Calculated properties

Calculations on cubic perovskite BTO (+3.6% shear strain between [110] and [001]) with mBJ (remark: doubtful) yield a hole mass (harmonic mean over directions) of 1.408 m_e.
Calculations on zirconium(IV) chloride (P2/c) (+0.75% shear strain between [010] and [001]) with LDA (remark: doubtful) yield a hole mass (harmonic mean over directions) of 1.361 m_e.
With PBE+SOC, we obtain for Al4AsSb3 (R3m) (remark: doubtful: the gap is so narrow that the bands may be inverted) a hole mass (harmonic mean over directions) of 0.158 m_e.
Calculations on Au3TaS2Te2 (Cmm2) with PBE yield a hole mass (harmonic mean over directions) of 0.355 m_e.
Calculations on KNaH2Te2 (Pm) (+3.6% uniaxial strain along [010]) with WC yield a hole mass (harmonic mean over directions) of 0.533 m_e, an energy relative to the unstrained cell of 0.591 meV/atom and a uniaxial stress, positive in tension of 0.041 GPa.
Calculations on In2GaAlO6 (P-6m2) with SCAN (remark: doubtful) yield a hole mass (harmonic mean over directions) of 1.991 m_e.
With PBEsol, we obtain for Ba2ZrPbO6 (P4/mmm) (remark: doubtful) a hole mass (harmonic mean over directions) of 0.825 m_e.
Calculations on ScAlN2 (Cm) with r2SCAN yield a hole mass (harmonic mean over directions) of 2.837 m_e.